- TiSn$_{2}$S$_{6}$ (C2/m): PBE+D3(BJ) (remark: doubtful: the gap is so narrow that the bands may be crossed or inverted) computed minimum direct energy gap 0.490 eV
- Hg$_{2}$SiO$_{4}$ (Fddd): DFT (LDA) computed minimum direct energy gap 1.169 eV
- delta′-Ti2N (I41/amd), (001) surface, 6.7 Å film: BLYP vacuum work function 3.2 eV
- TaCo$_{2}$Cu(11-20) surface (P3m1), slab thickness = 5.3 Å: DFT-PBE vacuum work function 4.0 eV
- 3R-molybdenum ditelluride, 2D sheet, layer count 2: DFT (LDA) cleavage energy E$_{cl}$ 0.2 J m-2
- wurtzite gallium arsenide(10-10) surface, slab thickness = 14.0 Å: DFT-PBEsol VBM depth below vacuum 4.9 eV [experiment: GaAs (F-43m): ionisation energy = 5.5 eV (photoemission threshold)]
- TiMoN$_{2}$O$_{2}$(001) surface (C2/m), slab thickness = 18.9 Å: DFT-PBEsol E$_{surf}$ 0.8 J m-2
- Al$_{4}$As$_{3}$P (P-43m): RPBE Vickers hardness (empirical model) 6.241 GPa, longitudinal wave speed c$_{L}$ in a polycrystal 6.147 km s⁻¹, transverse elastic wave velocity in the polycrystal 3.572 km s⁻¹, elastic-constant Debye temperature T$_{D}$ 413.1 K
- body-centered tetragonal indium(101) surface, slab thickness = 13.8 Å: DFT-PBE avg. NN distance r$_{NN}$ 3.343 angstrom, film thickness (nucleus to nucleus) 11.03 angstrom
- Cr2S3 (R-3), neutral B interstitial, 30-atom cell, Cr-rich: DFT-PBE (remark: doubtful: it includes the strain energy of another functional's geometry) formation enthalpy 2.6 eV
- Re$_{2}$C (P6$_{3}$/mmc), neutral H interstitial, C-rich limit, 24-atom supercell: PET-OMAD-S (machine-learned potential) formation enthalpy 0.7 eV
- Ga$_{8}$As$_{7}$S (P-4m2), long dopant–dopant distance: PBE+D3 computed max. energy gap near E$_{F}$ 0.312 eV, computed gap between the highest occupied and lowest unoccupied levels 0.000 eV
- Hf$_{4}$Ni$_{4}$Pb$_{3}$Si (P-43m): SevenNet-0 (machine-learned potential) ΔH$_{f}$ -0.4 eV atom⁻¹
- Li2Sn5 (P4/mbm): RPBE (remark: doubtful) N(E) within ~0.4 eV of E$_{F}$ 0.344 states/eV per atom
- platinum disulfide (P-3m1), 2D sheet, layer count 3: rev-vdW-DF2 electron effective mass m* 0.36 m_0
- Hf$_{2}$Sn$_{2}$Se$_{3}$S$_{5}$ (Cm), 2D sheet, 1 monolayer: PET-OMAD-S+D3(BJ) (machine-learned potential) cleavage energy E$_{cl}$ 0.6 J m-2
- WGeSi (Cmmm), (010) surface, 8.1 Å film: DFT (r2SCAN) N(E) within ~0.2 eV of E$_{F}$ 0.406 states/eV per atom
- SnSi$_{2}$Ge$_{3}$(010) surface (Imm2), hydrogen-terminated film, 18.2 Å thick: HSE06@PBE electron affinity (EA) 3.4 eV
- FeCo$_{2}$Zn (P4/mmm): PET-OMat-S (machine-learned potential) G$_{H}$ 75.51 GPa, E$_{Hill}$ 196.7 GPa, second-order elastic constant C$_{11}$ 226.6 GPa, second-order elastic constant C$_{12}$ 147.1 GPa, second-order elastic constant C$_{13}$ 137.7 GPa, second-order elastic constant C$_{33}$ 199.7 GPa
- TiTaSi4 (F222): PET-MAD-S 1.6 (machine-learned potential) average volume per atom 14 Å³/atom
- GaBP$_{2}$ (P3m1): PBE+D4 electron effective mass m* 0.32 m_0
- MnFePtNi (P4mm): DFT-PBEsol magnetization M 1.8 μB per atom
- Ag$_{4}$Al$_{3}$In (P-6m2): DFT-PBE (remark: doubtful) mixing enthalpy with respect to P-6m2 AgAl and P-6m2 AgIn 28.47 meV atom⁻¹
- CsKH$_{2}$F$_{4}$(100) surface (I422), slab thickness = 11.9 Å: HSE06@PBE (remark: doubtful: the cells may differ in a second way, such as a distortion that only some of them made, so their differences needn't come from the stated change) electron affinity (EA) 0.9 eV
- cobalt, thin film exposing the (001) face, ~10 Å thick: DFT (LDA) magnetization M 1.7 μB per atom
- GeSc$_{2}$SeTe$_{3}$(100) surface (Imm2), slab thickness = 8.6 Å: DFT-PBEsol computed minimum direct energy gap 0.551 eV
- RuNiSi$_{2}$(100) surface (P2$_{1}$), slab thickness = 4.6 Å: DFT-PBEsol avg. NN distance r$_{NN}$ 2.312 angstrom, film thickness (nucleus to nucleus) 3.333 angstrom, shortest nearest-neighbor distance 2.306 angstrom
- ReSTe(001) surface (F-43m), slab thickness = 10.2 Å: DFT-PBE vacuum work function 4.6 eV
- MoNbS$_{2}$Se$_{2}$ (P-6m2): DFT (r2SCAN) N(E) within ~0.4 eV of E$_{F}$ 0.410 states/eV per atom
- InGaP$_{2}$(100) surface (Pmn2$_{1}$), slab thickness = 8.0 Å: DFT (LDA) electron affinity (EA) 4.0 eV
- SnGe$_{2}$SiO$_{8}$ (Pmmm): DFT-PBE electron effective mass m* 0.22 m_0
- TaNb2WO8 (P-1): PET-OMAD-S (machine-learned potential) average volume per atom 11 Å³/atom